DFT results

gaseous triplet RuH3(NH2)(PF3)3 by ωB97X-D3(BJ) (remark: a species has a lower, rearranged form; a species is a high-lying triplet, not what would really form) → permanent dipole moment 3.08 D